DFT results

Formula  Space group  Case  Theory  Remark  Result
Al8ZrBa  C2/m, no. 12  uniaxial strain ε = +2.4% along [010]  PBEsol  doubtful  E(ε) − E(0) 2.547 meV/atom
Na2HCl  R-3m, no. 166  -0.5% equibiaxial strain in (10-10)  PET-OMat-S+D3(BJ) (machine-learned potential)  -  E(ε) − E(0) 0.141 meV/atom; avg. in-plane stress (+ = tension) -0.259 GPa
Cs2GeCl3I3  R3m  +0.75% uniaxial strain along [0001]  PBEsol  -  E(ε) − E(0) -0.011 meV/atom; longitudinal stress in uniaxial tension (+) or compression (−) 0.119 GPa
ordered Mg0.25Zn0.75O  P3m1, no. 156  -1% equibiaxial strain in (0001)  PBE  -  E(ε) − E(0) 1.704 meV/atom; avg. in-plane stress (+ = tension) -2.112 GPa